DFT results

trigonal BaSi2 in P-3m1 (-3% uniaxial strain along [1-100]) was studied in LDA, where its density of states within about 0.2 eV of the Fermi energy equals 0.348 states/eV per atom, its average Fermi velocity equals 6.062 10⁵ m/s, its energy relative to the unstrained structure equals 6.379 meV per atom and its axial stress under uniaxial loading (tensile positive) equals -2.834 GPa. Zr2WTi2C5 in R3m (+1% uniaxial strain along [0001]) was studied in OFR2, where its density of states within about 0.2 eV of the Fermi energy equals 0.236 states/eV per atom. monoclinic Ba$_{2}$Hg$_{2}$PBiO in No. 8 was studied in r2SCAN (remark: doubtful: the cells may differ in a second way, such as a distortion that only some of them made, so their differences needn't come from the stated change), where its density of states within about 0.2 eV of the Fermi energy equals 0.056 states/eV per atom. Within optB86b-vdW, rutile TaO2 in P42/mnm is found to have a density of states within about 0.2 eV of the Fermi energy of 0.384 states/eV per atom. Within PBEsol, tetragonal TaNbCo$_{4}$Mo$_{2}$ in No. 115 (ε$_{biax}$ = +1.5% in the (001) plane) is found to have a density of states within about 0.2 eV of the Fermi energy of 1.313 states/eV per atom, an energy relative to the unstrained structure of 2.896 meV per atom and an average in-plane stress (σ$_{xx}$ + σ$_{yy}$)/2 (tensile > 0) of 2.930 GPa. ZrTi2S in Cmcm was studied in HSE06, where its density of states within about 0.2 eV of the Fermi energy equals 0.427 states/eV per atom, its G$_{H}$ equals 94.45 GPa, its VRH Young's modulus equals 234.5 GPa, its Voigt-Reuss-Hill Poisson ratio ν$_{VRH}$ equals 0.242, its aggregate compressional wave velocity V$_{P}$ equals 7.017 km/s and its v$_{t}$ (polycrystal) equals 4.095 km/s. tetragonal MgCuSTe in No. 123 was studied in PBEsol, where its density of states within about 0.2 eV of the Fermi energy equals 0.425 states/eV per atom and its average Fermi velocity equals 5.153 10⁵ m/s. orthorhombic TiRhPtCu in No. 47 was studied in PBEsol, where its density of states within about 0.2 eV of the Fermi energy equals 0.213 states/eV per atom, its average Fermi velocity equals 4.003 10⁵ m/s, its G$_{H}$ equals 107.8 GPa, its VRH Young's modulus equals 280.0 GPa, its Voigt-Reuss-Hill Poisson ratio ν$_{VRH}$ equals 0.298 and its aggregate compressional wave velocity V$_{P}$ equals 5.477 km/s. Within LDA, HfZr3Co4 in Pmmm is found to have a density of states within about 0.2 eV of the Fermi energy of 1.109 states/eV per atom and a max. atomic spin moment m$_{s}$ of 0.000 Bohr magnetons. rhombohedral Ga$_{2}$AsSb in No. 160 (+2% equibiaxial strain in (10$\bar{1}$0), other strain components zero) was studied in PBEsol, where its density of states within about 0.2 eV of the Fermi energy equals 0.037 states/eV per atom, its energy relative to the unstrained structure equals 8.155 meV per atom and its average in-plane stress (σ$_{xx}$ + σ$_{yy}$)/2 (tensile > 0) equals 2.595 GPa. V2S3Se in P3m1 was studied in r2SCAN+D3(BJ), where its density of states within about 0.2 eV of the Fermi energy equals 0.227 states/eV per atom, its degree of spin polarisation around E$_{F}$ equals -62.60 % and its max. atomic spin moment m$_{s}$ equals 1.008 Bohr magnetons. Nb3Ni4 in I4/mmm (+0.75% biaxial strain in the (110) plane) was studied in PBEsol, where its density of states within about 0.2 eV of the Fermi energy equals 0.706 states/eV per atom, its energy relative to the unstrained structure equals 1.557 meV per atom and its average in-plane stress (σ$_{xx}$ + σ$_{yy}$)/2 (tensile > 0) equals 2.781 GPa. hexagonal Au$_{5}$Cu in No. 189 was studied in HSE06, where its density of states within about 0.2 eV of the Fermi energy equals 0.232 states/eV per atom. monoclinic HfTiSe$_{2}$Te$_{2}$ in No. 8 was studied in HSE06+D3(BJ), where its density of states within about 0.2 eV of the Fermi energy equals 0.135 states/eV per atom. monoclinic ScAg$_{5}$ in No. 12 was studied in r2SCAN+SOC, where its density of states within about 0.2 eV of the Fermi energy equals 0.454 states/eV per atom. orthorhombic Au$_{2}$Cu$_{3}$NiBi$_{2}$ in No. 38 was studied in r2SCAN, where its density of states within about 0.2 eV of the Fermi energy equals 0.401 states/eV per atom.